Calculated properties

Crystal, Symmetry, Case, Theory, Remark, Result
α-quartz silica, "P3₂21, No. 154", "complex formed by a substitutional Ge impurity at the Si site and an O interstitial, lowest formation energy configuration for each q", DD-r²SCAN, the supercell may bias an open shell's anisotropy; not checked against measurements, "rate of change of the formation energy with equibiaxial tensile strain in (001), charge -1, Fermi level at the top of the valence band -55 meV/%; strain derivative of the defect formation energy for uniaxial stress along [100] (tensile strain positive), charge state -1, E_F at the VBM, minimum over defect orientations -35 meV/%; maximum strain derivative of the defect formation energy over orientations, uniaxial tension along [100], charge state -1, Fermi level at the VBM -8 meV/%"
"Ir(111), with a quarter layer of O in fcc hollows (2×2)", -, "band of the symmetric Pt-C stretch of CH3 bonded to Pt (one mode per cell) at the reacting site after the step Pt(MeCp)Me3 → C9H15Pt* + H* (Pt(MeCp)Me3 dissociates at a C-H bond of the ring's methyl), simulation cell of 1.0 nm²", r²SCAN+rVV10, such values missed their lab check in r2SCAN+rVV10; the product may have lower forms, harmonic vibrational wavenumber ν̃ 575 1/cm; harmonic frequency with H replaced by D 527 1/cm
"thermal ALD of MoSi2 on Si-terminated hexagonal MoSi2(10-11) from MoCl4, then SiH3N(CH3)2", -, "doses: 10 Pa for 2 s then 100 Pa for 10 s, with 5 s purges", a mean-field microkinetic model on r²SCAN+rVV10//rev-vdW-DF2 (worse than guessing on published processes), "this model missed its lab check; some by-products' volatility is assumed; saturation is unsure, as dense layers rebuild the surface; self-limited growth, off the film's composition, with solid Si3N4 favoured; not yet steady", net areal density of Mo atoms added per cycle at 200 °C 0.56 atoms/nm²; net areal density of Si atoms added per cycle at 200 °C 0.22 atoms/nm²
HZO (HfZrO₄), "Pc, No. 7", "complex formed by a substitutional Y impurity at the Hf site and a H interstitial, polar orthorhombic phase, Hf and Zr in alternate (001) planes, charge +1, spin 1/2, about C1 symmetry, nucleus: O with 2 Zr at 2.06 to 2.36 Å, 1 Hf at 2.16 Å and 1 O at 2.34 Å, 2.34 Å from the atom with the most spin", HSE06, -, ¹⁷O A-tensor eigenvalue of smallest magnitude 10.3 MHz; ¹⁷O principal hyperfine coupling constant (middle by magnitude) 11.5 MHz; ¹⁷O principal hyperfine coupling constant (largest in magnitude) -152 MHz; core-polarization contribution to the ¹⁷O isotropic hyperfine coupling constant 46.8 MHz